At the r2SCAN+rVV10 level, the reaction Ge2H6 → GeH3* + GeH3* on amorphous HfO2 surface bearing 6.7 OH groups per nm² (1.19 nm² surface unit cell) (remark: not checked against measurements; one patch of a glass that a learned potential made) shows a reaction energy to the adsorbed products relative to the separated reactants (annealed surface) of -0.02 eV.

According to rev-vdW-DF2//r2SCAN+rVV10, the reaction MoCl5 → MoCl4* + Cl* on Cu (100), bare (1.01 nm² surface unit cell) (remark: not checked against measurements) has an energy change of reaction from isolated reactants to adsorbed products of -3.41 eV.